Compound; Space group; System; Method; Result
Cu2MgGeTe4; I-42m; -; r2SCAN+rVV10 with HSE06 band edges; "p-type doping limit above the VBM -0.10 eV; n-type doping limit below the CBM 0.46 eV"
La2Si2O7; P1; P on Si's site, site 1a at 0.46 0.87 0.05; DD-RSH-CAM; "(+1/-1) thermodynamic transition level above the valence band edge 6.36 eV; (+1/-1) thermodynamic transition level below the conduction band edge 1.50 eV"
HoFe4Al8 (1 1 0) surface; I4/mmm; outermost layer 2 Fe, subsurface 2 Al; r²SCAN; E_vac − EF 4.04 eV
Ba2OSe; Pmn21; fluorine incorporated on the selenium sublattice (FSe); r2SCAN+rVV10 with HSE06 band edges; "zero-phonon line (ZPL) for hole capture at q = 0 2.74 eV; Franck–Condon shift for hole capture at charge 0 0.90 eV; luminescence peak if a centre of charge 0 captures a hole radiatively 1.85 eV; photoluminescence linewidth at room temperature for recombination of a valence-band hole with the defect in charge state 0 0.53 eV"